the reaction TiI* + H* → Ti* + HI* on Al-terminated Al3Ti(110)
functional: rev-vdW-DF2
remark: this method missed its lab check; a lower minimum lies just before the saddle
activation barrier from the separately adsorbed reactants: 2.20 eV

step in which adsorbed Ir(CH2CHCH2)2 and adsorbed H react to give adsorbed Ir(CH2CHCH2) and adsorbed CH3CHCH2 on Al/Ir-terminated IrAl(110)
functional: RPBE//rev-vdW-DF2
remark: a bond is so stretched that an adsorbate may be little more than its pieces; the path may not begin at the reactant's pose
activation barrier from the separately adsorbed reactants: 0.78 eV